DFT results

Zr2Ir2Al3Ga (Cm), +1% biaxial strain in the (010) plane / DFT-r2SCAN / volume per atom 17.1 Å³ per atom
LaLiCu2Ni2 (P-3m1, no. 164) / LDA (VWN) / electronic density of states near the Fermi level (within about 0.2 eV) 0.545 states/eV per atom
carbonyl sulfide (R3m, no. 160), pressure: 4 GPa / DFT (LDA) / calculated minimum direct energy gap 3.855 eV
Rb2Ge2PAs (P3m1, no. 156) / DFT-r2SCAN / heat of formation -0.35 eV/atom
NbMoSe4 (P-3m1, no. 164), +0.75% uniaxial strain parallel to [11-20] / r2SCAN+D3(BJ) / mean strain normal to the load axis -0.171 %
Cd3Be2Se3Te2 (R3m, no. 160), pressure: 4 GPa / DFT-r2SCAN / electronic density of states near the Fermi level (within about 0.2 eV) 0.195 states/eV per atom
CoNi4Ag3 (P4mm, no. 99), (100) in-plane biaxial strain of +3% / WC / calculated bandgap energy 0.00 eV
Y2Ir6Al3B (P-6m2, no. 187) / DFT-HSE06 / electronic density of states near the Fermi level (within about 0.4 eV) 0.335 states/eV per atom
SrInAlS4 (P4/nbm, no. 125) / GW (G0W0 from r2SCAN) / calculated bandgap energy 3.89 eV
C14H16N2O6 (P-1), at 4 GPa / DD-r2SCANH / calculated bandgap energy 3.03 eV
NaBiSn2O6 (P4/mmm) / DFT-r2SCAN (remark: doubtful) / harmonic average of the effective mass of holes over crystal directions 1.592 m_e
La6Al2O (Fm-3m, no. 225) / MACE-MPA-0 (machine-learned potential) (remark: without LO-TO splitting) / top zone-centre optical mode 241 1/cm
CsHgInCl6 (P312, no. 149) / DFT-PBEsol / ε_s 8.1
CoRuCuAl2 (P4mm, no. 99), [001], [100] shear strain component = +5.4% / DFT-HSE06 / calculated bandgap energy 0.00 eV
La4IrO7 (C2/m) / SevenNet-0 (machine-learned potential) / bulk modulus 105 GPa
C6H11NSe5 (P1) / rVV10 / volume per atom 12.7 Å³ per atom
Y4IrTe3 (Cmmm, no. 65), chemically ordered, Imma / PET-OMAD-S (machine-learned potential) / volume per atom 27.2 Å³ per atom
PbMg7S6Se2 (P3m1, no. 156) / DFT-PBEsol / electron band mass 1.24 m_e
NaAlSe2 (I4/mcm) / DFT-r2SCAN / single-crystal elastic constant C33 117.5 GPa / single-crystal elastic constant C44 16.46 GPa / isotropic Poisson ratio (VRH) 0.315
Lu3NbO7 (Pnma), on the lattice of La3NbO7 / DFT-PBEsol (remark: doubtful) / average nearest-neighbor distance 2.083 Å
InAl2NP2 (P3m1, no. 156) / DFT (LDA) / electronic density of states near the Fermi level (within about 0.4 eV) 0.076 states/eV per atom
Co4Ni4N (I4/mmm, no. 139), +3.6% uniaxial strain parallel to [001] / DFT-HSE06 / net spin moment 1.21 μB per atom
HfZrTaS6, free-standing 2D crystal, +2.4% in-plane biaxial strain / DFT-HSE06 / electronic density of states near the Fermi level (within about 0.2 eV) 0.216 states/eV per atom
MgSbS2I (C2/m, no. 12), in the MgSbSe2I lattice / DFT-HSE06 / calculated bandgap energy 1.82 eV
YTi2Ge4 (Immm, no. 71) / HISS+SOC / calculated bandgap energy 0.00 eV
Co3Ni4 (I4/mmm, no. 139) / DFT-r2SCAN (remark: doubtful: it includes the strain energy of another functional's geometry) / heat of formation -0.01 eV/atom
Ru5Mn3 (I4/mmm, no. 139) / PBEsol+DMFT (remark: not the ground state) / largest lasting magnetic moment of any d shell in the paramagnetic regime 1.720 μ_B / largest equal-time local magnetic moment of any d shell 2.630 μ_B / mass enhancement m*/m 2.316
CsCrSO6 (P312, no. 149), ferromagnetic alignment / GAM / volume per atom 15.0 Å³ per atom
PbPd6Bi (P4/mmm, no. 123) / rMS-RPBEl / heat of formation -0.26 eV/atom
TiNi5 (P6_3/mmc, no. 194) / MEAM (force field) / Θ_D (elastic) 419.9 K
CTe2 (Pbcn), at 1 GPa / r2SCAN+D3(BJ) / calculated bandgap energy 0.60 eV
FeGaSi2 (Cmcm, no. 63) / SevenNet-0 (machine-learned potential) / volume per atom 13.2 Å³ per atom